The (F_O + B_Si) complex in alpha-quartz SiO2 (P3221) (charge -1, spin 1/2, about C1 symmetry, nucleus: O with 2 Si at 1.60 to 1.65 Å, 1.65 Å from the atom with the most spin, the higher in isotropic coupling's size of 2 such) was studied in HSE (remark: this charge is never the stable one), where its isotropic ¹⁷O hyperfine coupling a equals -61.0 MHz, its axial ¹⁷O hyperfine coupling b (A∥ = a + 2b) equals -5.47 MHz, its quadrupole coupling eQVzz/h of ¹⁷O equals -5.54 MHz, its field-gradient asymmetry η equals 0.15, its net spin on the atom (in its Voronoi cell) equals 0.038 electrons and its net s spin on the atom (in its PAW sphere) equals 0.007 electrons.
The point defect Mo_Hf in baddeleyite-type HfO2 (charge -3, spin 1/2, about C1 symmetry, nucleus: O with 3 Hf at 2.08 to 2.14 Å, 2.77 Å from the atom with the most spin) was studied in r2SCAN on HSE06 geometries (remark: this charge is never the stable one; in a test radical the isotropic part was over 25% off the all-electron value), where its isotropic ¹⁷O hyperfine coupling a equals -20.4 MHz and its axial ¹⁷O hyperfine coupling b (A∥ = a + 2b) equals -3.37 MHz.